Calculations on the C(N)–Ge(Al) complex in wurtzite aluminium nitride (charge +1, spin 1/2, about Cs symmetry, nucleus: N with 4 Al at 1.88 to 1.93 Å, 3.09 Å from the atom with the most spin) with DFT-HSE06 yield an isotropic ¹⁴N hyperfine coupling a of 6.16 MHz, an axial ¹⁴N hyperfine coupling b (A∥ = a + 2b) of 3.37 MHz, a quadrupole coupling eQVzz/h of ¹⁴N of 0.48 MHz, a field-gradient asymmetry η of 0.34, a net spin on the atom (in its Voronoi cell) of 0.061 electrons and a net s spin on the atom (in its PAW sphere) of 0.003 electrons.